1. vapor-phase oxidative addition reaction between Ir(acac)(CO) and PH<sub>3</sub> yielding IrH(acac)(PH<sub>2</sub>)(CO), acac: acetylacetonate: ωB97X-D3(BJ) P···H distance for the cleaved bond in the product 2.22 Å, Mayer bond order of the broken P-H bond in the product 0.15, length of the newly formed Ir–P bond in the product 2.31 Å, Mayer bond order (MBO) of the newly formed Ir–P bond in the product 1.05, length of the newly formed Ir–H bond in the product 1.55 Å, Mayer bond order (MBO) of the newly formed Ir–H bond in the product 0.84